Computed values

1. Mo₀.₅W₀.₅Te₂/MoTeS van der Waals heterostructure: r2SCAN+rVV10 areal binding energy 18.03 meV/Å², interlayer spacing 3.564 Å, interface dipole -0.22 eV
2. ScAl₃ (100) on a ZrSiO₄ (110) substrate: r2SCAN+rVV10 with HSE06 band edges (remark: this method failed a lab check: a barrier's change between two metals on one substrate) Schottky barrier height for electrons 1.48 eV, Schottky barrier height for holes 5.01 eV
3. V₃Si on Si (110), with interfacial Sb: r2SCAN interfacial energy σ 0.78 J/m2
4. TiO₂ (100) (P4₂/mnm)/KH (100): r2SCAN+rVV10 with HSE06 band edges valence band discontinuity ΔEv (positive if higher in TiO₂) -2.48 eV, conduction band discontinuity ΔEc (positive if higher in TiO₂) -3.61 eV